a-In-Zn-O (cation ratio In:Zn = 1:1), O atom (bonded to 1 In and 3 Zn; 3.15 Å from the defect) at interstitial H (charge +1; as a hydroxyl; nearest metals Zn at 2.5 Å, Zn at 2.5 Å, Zn at 2.5 Å, In at 2.7 Å and In at 2.8 Å)
functional: LAK on r²SCAN geometries
remark: such values missed their lab check; a learned potential made the glass; includes a lasting rearrangement of the glass
oxygen-17 quadrupolar coupling C_Q: -2.13 MHz

amorphous In-Ga oxide (In:Ga = 1:1), O atom (bonded to 2 In and 1 Ga; 3.59 Å from the defect) at an O vacancy (charge +2; the missing O was bonded to 4 In; nearest metals In at 2.1 Å, In at 2.2 Å, In at 2.2 Å, In at 2.2 Å and Ga at 3.4 Å)
functional: LAK on r²SCAN geometries
remark: such values missed their lab check; a learned potential made the glass
oxygen-17 quadrupolar coupling C_Q: 5.09 MHz

amorphous Ga-Zn oxide (Ga:Zn = 1:1), O atom (bonded to 1 Ga and 2 Zn; 3.68 Å from the defect) at an O vacancy holding one H (charge -1; as H on metal; the missing O was bonded to 1 Ga and 3 Zn; nearest metals Zn at 1.7 Å, Ga at 1.7 Å, Zn at 1.8 Å, Zn at 2.1 Å and Zn at 3.7 Å)
functional: HSE06 on r²SCAN geometries
remark: such values missed their lab check; a learned potential made the glass; it may ionize in a larger cell; metals trap two of the electrons; the sign means little, as η is near 1
oxygen-17 quadrupolar coupling C_Q: 4.08 MHz

amorphous 2:1:1 indium-gallium-zinc oxide, O atom (neighbours Ga at 1.87 Å (which has 4 O), Ga at 1.88 Å (4 O), Zn at 2.06 Å (4 O), In at 2.35 Å (6 O); 3.94 Å from the defect) at an O vacancy holding one H (charge +1; as H on metal; the missing O was bonded to 1 In and 2 Ga; nearest metals Ga at 1.7 Å, Ga at 2.2 Å, In at 2.3 Å, In at 3.0 Å and Zn at 3.4 Å)
functional: r2SCAN
remark: such values missed their lab check; a learned potential made the glass
oxygen-17 quadrupolar coupling C_Q: -2.65 MHz
electric-field-gradient (EFG) asymmetry η: 0.52

a-In-Ga-O (cation ratio In:Ga = 3:1), O atom (bonded to 3 In; 2.33 Å from the defect) at interstitial H (charge -1; as H on metal; nearest metals Ga at 1.6 Å, In at 2.3 Å, In at 3.0 Å, Ga at 3.4 Å and In at 3.5 Å)
functional: r2SCAN
remark: such values missed their lab check; a learned potential made the glass; usually not the lowest form at this charge; includes a lasting rearrangement of the glass
oxygen-17 quadrupolar coupling C_Q: 6.23 MHz
electric-field-gradient (EFG) asymmetry η: 0.33

a-In-Ga-O (cation ratio In:Ga = 2:1), O atom (bonded to 3 In at 2.05 to 2.13 Å), defect-free, melt-quenched sample 4
functional: r2SCAN
remark: such values missed their lab check; a learned potential made the glass
oxygen-17 quadrupolar coupling C_Q: 4.97 MHz
electric-field-gradient (EFG) asymmetry η: 0.36

amorphous In-Zn oxide (In:Zn = 1:3), O atom (of a hydroxyl; neighbours Zn at 2.09 Å (which has 4 O), In at 2.19 Å (6 O), In at 2.34 Å (6 O); H at 0.986 Å; 0.99 Å from the defect) at interstitial H (charge +1; as a hydroxyl; nearest metals Zn at 2.4 Å, Zn at 2.4 Å, Zn at 2.6 Å, In at 2.6 Å and In at 2.9 Å)
functional: r2SCAN
remark: such values missed their lab check; a learned potential made the glass
oxygen-17 quadrupolar coupling C_Q: -5.23 MHz
electric-field-gradient (EFG) asymmetry η: 0.45

a-In-Ga-O (cation ratio In:Ga = 1:5), O atom (bonded to 1 In and 2 Ga; 2.99 Å from the defect) at an O vacancy (charge 0; the missing O was bonded to 1 In and 2 Ga; nearest metals Ga at 1.3 Å, Ga at 1.8 Å, In at 2.4 Å, Ga at 3.3 Å and Ga at 3.6 Å)
functional: LAK on r²SCAN geometries
remark: such values missed their lab check; a learned potential made the glass
oxygen-17 quadrupolar coupling C_Q: 3.29 MHz